First-principles data

With r2SCAN ΔSCF on HSE06+D3(BJ) geometries, we obtain for a Hf atom (bonded to 1 F at 1.91 Å and 6 O at 2.00 to 2.70 Å; bonded to the added F; 3.2 Å into the amorphous HfO2 from the interface) at an O dangling bond (backed by one Hf) with F in place of the O (charge 0; 1.5 Å into the amorphous HfO2 from the interface) in a stack of a-HfO₂ on monolayer WS₂ (remark: atoms' shifts narrowly missed their lab check; one small model of the interface; the frozen core made Hf's shifts 21% too large in test molecules) a change in the same atom's Hf 4f binding energy on introducing the defect of 0.33 eV.
With PBEsol ΔSCF on r2SCAN geometries, we obtain for a Hf atom (bonded to 6 O at 2.05 to 2.26 Å and 1 N at 2.09 Å; bonded to the added N; 3.2 Å into the monoclinic HfO2(010) from the electrode's outer plane) at N on O's site (1.7 Å into the monoclinic HfO2(010) from the electrode's outer plane) in a stack of Mo(110)/m-HfO₂(010)/Mo(110) stack with 5.6 extra O atoms per nm² (remark: atoms' shifts narrowly missed their lab check; one small model of the interface; the shift's zero is unsure by a few tenths of an eV; the frozen core made Hf's shifts 21% too large in test molecules) a Hf 4f binding energy shift referenced to the average in defect-free monoclinic HfO₂(010) at 3–5.5 Å from the metal of -0.74 eV, an initial-state binding-energy shift ΔE_init of Hf 4f w.r.t. the site average in pristine m-HfO₂(010) at a distance of 3 to 5.5 Å from the metal of -0.64 eV and a final-state (screening) component of the Hf 4f binding-energy shift with respect to the mean peak position 3–5.5 Å from the metal in monoclinic HfO₂(010) without the defect of -0.10 eV.
Calculations on Lu on Hf's site next to S on O's site in monoclinic HfO2 (space group P21/c) (charge -1, on the O site with 3 Hf at 2.04 to 2.14 Å, atom: Hf with 6 O at 2.05 to 2.28 Å and 1 S at 2.37 Å, 2.4 Å from the defect) with r2SCAN ΔSCF (remark: such values missed their lab check, which had only other elements; the frozen core may make Hf's shifts 10 to 20% too large) yield a change in hafnium 4f binding energy from its perfect-crystal value of -0.47 eV, an initial-state term of ΔEB(Hf 4f) (defective minus perfect crystal) of -0.30 eV and a screening contribution to the Hf 4f binding-energy shift with respect to the pristine crystal of -0.17 eV.
Calculations on Hf on Ga's site next to Li on Ga's site in β-Ga2O3 (space group C2/m) (charge -1, on the Ga site with 6 O at 1.94 to 2.07 Å, atom: Hf with 6 O at 1.94 to 2.24 Å, part of the defect) with HSE06 ΔSCF on r2SCAN geometries (remark: such values missed their lab check, which had only other elements; the frozen core may make Hf's shifts 10 to 20% too large) yield a Hf 4f binding energy minus that of hafnium substituting for gallium in charge state +1 of -1.12 eV.
Calculations on a Hf atom (bonded to 6 O at 1.99 to 2.59 Å and 1 H at 2.03 Å; bonded to the added H; 0.8 Å into the orthorhombic Hf0.5Zr0.5O2 from the interface) at an O vacancy with added 2 H (charge +2; at the interface) in a stack of orthorhombic Hf0.5Zr0.5O2(100) on amorphous SiO2 with r2SCAN ΔSCF on HSE06 geometries (remark: atoms' shifts narrowly missed their lab check; one small model of the interface; the alloy is an ordered stand-in; the frozen core made Hf's shifts 21% too large in test molecules) yield a change in the same atom's Hf 4f binding energy on introducing the defect of 0.35 eV.
With PBEsol ΔSCF on HSE06 geometries, we obtain for a Hf atom (bonded to 5 O at 2.00 to 2.11 Å; 2.1 Å from the defect's centre; 3.8 Å into the amorphous Hf0.5Zr0.5O2 from the SiO2/Hf0.5Zr0.5O2 interface nearest the channel's lower face) at an O vacancy (charge 0; 2.8 Å into the amorphous Hf0.5Zr0.5O2 from the SiO2/Hf0.5Zr0.5O2 interface nearest the channel's lower face) in a stack of Hf₀.₅Zr₀.₅O₂ on SiO₂/Si(001) (remark: atoms' shifts narrowly missed their lab check; one small model of the interface; a final state kept from drawing electrons into an empty level; the frozen core made Hf's shifts 21% too large in test molecules) an EB − ⟨EB⟩ for Hf 4f (average taken inside the amorphous Hf₀.₅Zr₀.₅O₂ without the defect) of -0.61 eV, a Hf 4f initial-state shift with respect to the average binding energy in the interior of the amorphous Hf₀.₅Zr₀.₅O₂ without the defect of -0.40 eV and a Hf 4f final-state shift, referenced to the mean peak position in the interior of the pristine amorphous Hf₀.₅Zr₀.₅O₂ of -0.21 eV.
Calculations on a Hf atom (bonded to 6 O at 2.07 to 2.26 Å and 1 Al at 3.10 Å; 2.1 Å from the defect's centre; 1.4 Å into the amorphous HfO2 from the interface) at an O vacancy (charge 0; 0.1 Å into the amorphous Al2O3 from the interface) in a stack of a-HfO₂ on a-Al₂O₃ with r2SCAN ΔSCF on HSE06 geometries (remark: atoms' shifts narrowly missed their lab check; one small model of the interface; a lower structure may be missing; the frozen core made Hf's shifts 21% too large in test molecules) yield an EB − ⟨EB⟩ for Hf 4f (average taken inside the amorphous HfO₂ without the defect) of -0.29 eV.
Calculations on the (V(O)–Hf(Al)) defect complex in α-Al₂O₃ (space group R3̄c, no. 167) (charge +1, atom: Hf with 5 O at 1.99 to 2.27 Å, part of the defect) with r2SCAN ΔSCF (remark: such values missed their lab check, which had only other elements; the frozen core may make Hf's shifts 10 to 20% too large) yield a Hf 4f binding energy minus that of hafnium substituting for aluminum in charge state +1 of -0.25 eV, an initial-state Hf 4f binding-energy shift with respect to the Hf_Al defect with charge +1 of 0.19 eV and a final-state component of the Hf 4f CLS (vs. Hf_Al with q = +1) of -0.44 eV.